{"formula": "Se-substituted two-Si-backed N dangling bond in the interface region of Si₃N₄ on polar Al₀.₂₅Ga₀.₇₅N surfaces", "case": "within amorphous Si₃N₄, 3.3 Å from interface 1 (Al₀.₂₅Ga₀.₇₅N (0001), metal face, against Si₃N₄)", "xc": "HSE", "remark": "one site in one model; the defect moves or rebonds away from this site; not checked against measurements", "passivation reaction energy (negative if exothermic) exchanging atoms with trigonal Se and N2 molecules (Fermi level at mid-gap of Al0.25Ga0.75N) [eV]": 0.71}
{"formula": "Se substituted for the threefold-coordinated N of a dangling bond backed by three Ga, near the interface of SiO₂ with the polar faces of Al₀.₂₅Ga₀.₇₅N", "case": "d = 1.1 Å into Al₀.₂₅Ga₀.₇₅N, interface 2: N-polar Al₀.₂₅Ga₀.₇₅N(0001̄)/SiO₂", "xc": "HSE", "remark": "one site in one model; not checked against measurements", "passivation reaction energy (negative if exothermic) exchanging atoms with trigonal Se and N2 molecules (Fermi level at mid-gap of Al0.25Ga0.75N) [eV]": 0.08}